According to PBE0-D3(BJ) on r2SCAN+rVV10 geometries, the reaction Na-O + HF → Na-F + H-O of one molecule with one Na-O bond in amorphous Na2Si2O5 (at one 2.23 Å bond picked as typical, with the attacked Na bonded to 5 O, and the leaving O to 1 Si and 3 Na at angles of 97°, 97° and 134° to the bond) (remark: a learned potential made the glass) has a calculated Eg(Γ) before the molecule arrives of 6.20 eV.

According to r2SCAN+rVV10, the reaction O-H* + GeCl4 + NH3 → O-GeCl3* + NH3·HCl (first ligand exchange) on α-cristobalite SiO2(101) surface with 4.9 single silanol groups/nm² (computational cell spanning 1.63 nm^2) (remark: this method missed its lab check on barriers) has a reaction barrier with respect to the adsorbed initial state of 0.22 eV, a ΔETS (vs. separated reactants) of -1.03 eV and an Ea,rev (from adsorbed products) of 0.73 eV.

At the r2SCAN+rVV10 level, (Mg, Zr)-codoped w-AlN with Mg on 8.33% and Zr on 8.33% of cation sites ((0001) thin film, in-plane biaxial strain +3%, one Al40Mg4Zr4N48 quasirandom supercell, homogeneous ferroelectric switching along the path through the planar h-BN-like configuration) (remark: this method missed its lab check; real films switch at far lower fields) shows an Ec (intrinsic, max. path slope, forward) of 15.9 MV/cm and an intrinsic switching field from the maximum slope of the energy path, backward of 15.9 MV/cm.

At the r2SCAN+rVV10 level, a surface O atom (bonded to H, and to Ti of the adsorbate; accepting an H bond from O; 0.8 Å above the adsorbate-free surface's top heavy atom) beside reacted Ti(OMe)4 (turned into C4H13O5Ti (with OH from the slab, on Si)) on Si(100)-(2×1), with one OH and one H on each dimer, and every OH on the same side of the row (coverage 0.85 per nm²) (remark: the surface is metastable, as it has a lower form; other products may be lower) shows a r(O-H) of 0.96 Å, an O–Ti bond length to the adsorbate of 1.93 Å and a H-bond distance as acceptor, measured to the H on the donor O of 1.84 Å.